First-principles data

formula; space group; system; method; average outward breathing displacement of the defect's nearest neighbours [Å]; largest displacement magnitude among host-lattice atoms [Å]
In3As2Sb; P63mc; neutral As on the Sb site, 36 atoms/cell; DFT-r2SCAN; -0.140; 0.142